Calculated properties

1. VRh in P4/mmm, (101) surface, 10.8 Å film: hybrid DFT (HSE06) (remark: doubtful: the cells may differ in a second way, such as a distortion that only some of them made, so their differences needn't come from the stated change) electronic density of states near the Fermi level (within about 0.2 eV) 0.617 states/eV per atom
2. Nb2Pt in I4/mcm, (101) surface, 12.0 Å film: MS1 electronic density of states near the Fermi level (within about 0.2 eV) 1.008 states/eV per atom
3. CaZn4Al2 (101) surface in I4/mmm, film 4.1 angstroms in thickness: r²SCAN+D3(BJ)-ATM electronic density of states near the Fermi level (within about 0.2 eV) 0.525 states/eV per atom
4. Hf3Ti2C5 in Immm, (010) surface, 6.8 Å film: DFT (r2SCAN) electronic density of states near the Fermi level (within about 0.2 eV) 0.154 states/eV per atom
5. SrRhZn (100) surface in P4/nmm, film 9.0 angstroms in thickness: r²SCAN+rVV10+SOC (remark: doubtful) electronic density of states near the Fermi level (within about 0.2 eV) 0.308 states/eV per atom
6. MgSc2O (11-20) surface in R3m, film 9.6 angstroms in thickness: DFT (PBEsol) electronic density of states near the Fermi level (within about 0.2 eV) 0.944 states/eV per atom
7. MgYAl4, (100)-oriented film, film thickness ca. 9 Å, Miller–Bravais indices {11-20} in the hexagonal parent, Cd substitution at the outermost Mg positions: HSEsol electronic density of states near the Fermi level (within about 0.2 eV) 0.367 states/eV per atom
8. Hf5MnFe4 (110) surface in P4/mmm, film 6.6 angstroms in thickness: hybrid DFT (HSE06) electronic density of states near the Fermi level (within about 0.2 eV) 0.444 states/eV per atom, spin polarization near the Fermi level -3.64 %, largest on-site spin moment 3.924 Bohr magnetons
9. Sc5Sb4Te (001) surface in I4/m, film 5.8 angstroms in thickness: DFT (PBEsol) electronic density of states near the Fermi level (within about 0.2 eV) 0.413 states/eV per atom
10. B2 GdAl in Pm-3m, (110) surface, 7.6 Å film: DFT (r2SCAN) electronic density of states near the Fermi level (within about 0.2 eV) 0.544 states/eV per atom, spin polarization near the Fermi level 39.83 %, largest on-site spin moment 7.030 Bohr magnetons
11. PdAg4Zn5 (101) surface in P4/mmm, film 9.1 angstroms in thickness: DFT (PBEsol) electronic density of states near the Fermi level (within about 0.2 eV) 0.337 states/eV per atom
12. Ti5Si (100) surface in Cmmm, film 5.9 angstroms in thickness: DFT (r2SCAN) electronic density of states near the Fermi level (within about 0.2 eV) 1.060 states/eV per atom